Compound  Case  Theory  Remark  Result
m-HfO2(-111) with surface hydroxyls present as bridging OH (2.3 nm⁻²) and terminal OH (2.3 nm⁻²)  reaction OH* + BuSH → SBu* + H2O (BuSH = butanethiol), A = 1.31 nm², P = 10 Pa  transition-state theory on HSE06-D3(BJ)//r2SCAN+rVV10  r2SCAN+rVV10 missed its lab check on sticking probabilities; a lower path may exist; with estimated vibrations  log10 of the rate constant of the reaction from the adsorbed state in s⁻¹ (250 °C) 9.6
amorphous SiO2 with 4.1 OH per nm²  reaction Ru(tmm)(CO)3 → Ru(tmm)(CO)2* + CO (Ru(tmm)(CO)3 = tricarbonyl(trimethylenemethane)ruthenium) at a full inhibitor layer of phenylphosphonic acid (bound by PhPO3H2 + OH* → PC6H6O3* + H2O; 3.4 per nm²), less one molecule per cell,, 1.45 nm² cell, gas at 10 Pa  transition-state theory on optB88-vdW//r2SCAN+rVV10  not checked against measurements; a higher saddle may lie on the way; an upper limit; from a constrained structure, not a true saddle; one patch of a glass that a learned potential made; the constraint may raise the top; the slab has a lower form; with estimated vibrations  log10 of the rate constant of the reaction from the adsorbed state in s⁻¹ (250 °C) -19.5
bare Cu(111) slab  H2O adsorbed on a full inhibitor layer of octylphosphonic acid (bound by OctPO3H2 → PC8H18O3* + ½ H2; 5.4 per nm²), surface cell area 1.48 nm²  r2SCAN+rVV10  includes a rearrangement of the surface  change in the cell's dipole moment on adsorption (positive if its positive end points outward) 0.09 e Å; change in work function on adsorption -0.11 eV; zero-point correction to the adsorption energy 0.14 eV; harmonic entropy of adsorption (250 °C, 1 bar) -162 J/(mol K)
bare Ru(0001) slab  reaction Co(iPr-amd)2 → C16H33CoN4* + H* (by C-H scission; Co(iPr-amd)2 = bis(N,N'-diisopropylacetamidinato)cobalt), surface cell area 1.57 nm²  optB88-vdW//r2SCAN+rVV10  r2SCAN+rVV10 missed its lab check on barriers; the adsorbed molecule has a nearly broken bond  activation barrier (from the adsorbed state) 0.54 eV
bare W(110) slab  reaction [C2H6N]* + WF6 → F* + [C2H6N]WF5 at a full inhibitor layer of bis(dimethylamino)dimethylsilane (bound by SiMe2(NMe2)2 → SiC4H12N* + C2H6N*; 1.3 per nm²), surface cell area 1.48 nm²  r2SCAN+rVV10  not checked against measurements; other bonds change too  reaction energy (from the separated reactants to the adsorbed products) -1.34 eV; reaction energy (from the separated reactants to the separated products) 0.37 eV
clean TiN(100)  (cyclopentadienyl)tris(dimethylamido)zirconium adsorbed on a full inhibitor layer of aniline (bound by aniline → C6H6N* + ½ H2; 4.5 per nm²), less one molecule per cell,, A = 1.78 nm², P = 10 Pa  transition-state theory on r2SCAN+rVV10  not checked against measurements; with estimated vibrations  log10 of the equilibrium fractional coverage by the intact molecule, ignoring reactions (250 °C) -8.4